Computed values

formula, space group, case, theory, remark, result
CrSiTe3, R-3, "P substituting for Te, 1 in 18", PBE+D3(BJ), -, a-axis length 6.728 angstrom; cell length c 19.60 angstrom; mean dopant–neighbour distance over the 3 closest atoms 2.311 angstrom; relative variation of the volume per atom -2.209 %
Pb2ZrTiO6, I4mm, "neutral Zr interstitial, 30-atom cell", DFT-PBE, -, maximum atomic displacement in the host lattice 1.187 angstrom
γ-YPS, -, "(010) slab, 10.8-Å-thick slab", AM05, doubtful: it includes the strain energy of another functional's geometry, surface energy per unit area 1.10 J m-2
HgSiN2, R3m, "Ga substituting for Si, 1 in 7", PET-OMat-S (machine-learned potential), -, energy of substitution 0.66 eV
NbW3SeS3Te4, "Pm, No. 6", -, PBE+D3(BJ), doubtful, D(E) averaged from about 0.4 eV below to about 0.4 eV above EF 0.302 states/eV per atom
ZnCd3, "Immm, No. 71", -, DFT-PBEsol, doubtful: the cell and its end members may not have kept one structure, ΔH_mix from the P63/mmc end members Zn and Cd 48.39 meV/atom
Sc3InN4, "Cmmm, No. 65", "C replacing N (next to 1 In and 5 Sc), 6.25% C-doped", DFT-PBEsol, -, a-axis length 6.380 angstrom; lattice parameter b 9.075 angstrom; cell length c 3.213 angstrom; mean dopant–neighbour distance over the 6 closest atoms 2.274 angstrom; relative variation of the volume per atom 0.659 %
wurtzite zinc monoselenide, "P6_3mc, No. 186", "neutral Zn on the Se site, supercell of 36 atoms, under zinc-rich conditions", PBE+D3, doubtful: it includes the strain energy of another functional's geometry, E_form 3.85 eV